{"compound": "the reaction RuCp2* → Ru(Cp)* + (Cp)* on Ru(0001) precovered with 1.3 (Cp) per nm²", "system": "1.59 nm² cell", "method": "r2SCAN+rVV10//rev-vdW-DF2", "remark": "the same calculation in rev-vdW-DF2 missed its lab check on clean surfaces' barriers; DFT didn't follow the whole path", "energy barrier for the surface reaction from the adsorbed initial state [eV]": 1.27, "transition-state energy referenced to the vapour-phase reactant [eV]": 0.40}
{"compound": "MoOBr(ads) → MoO(ads) + Br(ads) on the Mo(110) surface", "method": "r2SCAN+rVV10//rev-vdW-DF2", "remark": "the same calculation in rev-vdW-DF2 missed its lab check", "energy barrier for the surface reaction from the adsorbed initial state [eV]": 0.30}